According to GGA-PBEsol, a P-for-Al substitution (P_Al) in aluminum antimonide (F-43m, No. 216) (charge-neutral) (remark: its small supercell probably lowers the symmetry; from a small supercell, whose images affect the defect strongly) has an interatomic separation r(P-Sb) for the 3 Sb atoms closest to P of 2.70 angstrom, a radial force constant k_r between P and each of its 3 nearest Sb neighbours of 3.2 eV/Å², a 4th shortest P–Sb interatomic distance of 2.71 angstrom and a k_stretch(P–Sb) for the 4th nearest Sb of 3.0 eV/Å².